Simulation summary

GaAs (space group F-43m) doped with 3.4×10²⁰ cm⁻³ Y occupying 1.56% of the Ga sublattice (periodic array of neutral dopants, at the undoped r2SCAN lattice, site symmetry -43m) was studied in r2SCAN meta-GGA (remark: not checked against measurements), where its mean nearest-neighbor distance of Y equals 2.704 Å, its displacement of Y from the lattice site equals 0.00 Å and its mean nearest-neighbor distance of the replaced atom in the undoped host equals 2.454 Å.